When Hf₃Ti₂WN₆ [No. 6] is calculated with PBEsol, the mean atomic volume is 10.5 Å^3/atom.